{"formula": "cubic strontium magnesium tungstate", "sg": "No. 225", "case": "under biaxial strain of +2.4% in the (001) plane", "xc": "DFT (PBEsol)", "energy relative to the unstrained cell [meV/atom]": 11.14, "mean in-plane stress, positive in tension [GPa]": 6.152}
{"formula": "orthorhombic InGaAlP3", "sg": "No. 44", "xc": "DFT (PBEsol)", "longitudinal speed of sound in a polycrystal [km/s]": 5.922, "transverse speed of sound in a polycrystal [km/s]": 3.308, "elastic Debye temperature [K]": 392.1}
{"formula": "Mg10GeBi", "sg": "C2", "xc": "DFT (PBE)", "volume [Å³/atom]": 22.9}
{"formula": "LaYAl2O6", "sg": "I-42m", "case": "+1.6% uniaxial strain along [100]", "xc": "SevenNet-0 (machine-learned potential)", "energy relative to the unstrained cell [meV/atom]": 2.042, "uniaxial stress, positive in tension [GPa]": 3.780}